DFT results

compound & case & theory & remark & result \\
\hline
reaction Rh(EtCp)* + H* → Rh* + EtCpH* on Rh(211) & EtCpH: 1-ethylcyclopentadiene & harmonic transition-state theory on r2SCAN+rVV10//rev-vdW-DF2 & the same calculation in rev-vdW-DF2 missed its lab check on barriers; an adsorbate's ring lies on the surface, and has nearly left its metal; the saddle is only one stage's, and another may be higher; DFT didn't follow the whole path; the saddle is mainly another motion than the bond's breaking; the slab's lower magnetic state isn't used & log10(k$_f$/s⁻¹) at 200 °C, per site at unit coverages -1.5; log10(k$_f$/s⁻¹) at 300 °C, per site at unit coverages 0.8; log10(k$_f$/s⁻¹) at 400 °C, per site at unit coverages 2.5 \\
the reaction Ir(hfac)(CO)2* → Ir(CF3C(O)CC(CF3)O)(CO)2* + H* on Ir(111) precovered with 1.2 hfac per nm² & 1.61 nm² cell, hfac: hexafluoroacetylacetonate & harmonic transition-state theory on optB88-vdW//rev-vdW-DF2 & the same calculation in rev-vdW-DF2 missed its lab check on clean surfaces' barriers; may be too fast, as any rise to the separated fragments isn't counted & base-10 logarithm of the forward reaction rate constant in s⁻¹ at 200 °C 3.2; base-10 logarithm of the forward reaction rate constant in s⁻¹ at 300 °C 4.9; base-10 logarithm of the forward reaction rate constant in s⁻¹ at 400 °C 6.0; base-10 logarithm of the reaction probability per incident gas molecule at 300 °C, if not blocked by the layer 0.0 \\